DFT results

We ran r²SCAN+rVV10 on the reaction N-H* + CoCp(CO)2 → N-Co(CO)2* + CpH (first ligand exchange) on beta-Si3N4 (0001) surface, 6.0 NH2/nm² + 6.0 NH/nm² (1.50 nm² cell) and found that its new Co-N bond length in the product is 1.75 Å.